Simulation summary

amorphous InGaZnO4 of low density (4.75 g/cm³), O atom (of a hydroxyl; neighbours Zn at 2.03 Å (which has 4 O), Zn at 2.09 Å (4 O), In at 2.15 Å (5 O); H at 0.980 Å; 0.98 Å from the defect) at interstitial H (charge +1; as a hydroxyl; nearest metals Zn at 2.4 Å, In at 2.5 Å, Zn at 2.8 Å, Zn at 2.9 Å and Ga at 3.2 Å)
functional: r²SCAN
remark: such values missed their lab check; a learned potential made the glass; includes a lasting rearrangement of the glass
quadrupole coupling C_Q of ¹⁷O: -5.19 MHz
field-gradient asymmetry η: 0.77